Calculated properties

SnCa2 [Pnma], hole self-trapping / r²SCAN (remark: no self-trapped carrier was found) / energy gain upon self-trapping: 0.00 eV